At the a test of r2SCAN's magnetic order (no splitting calculated) level, NaCuMnS2 in P3m1 shows an average altermagnetic splitting ⟨ΔE⟩ from HSE06 of 0.000 eV.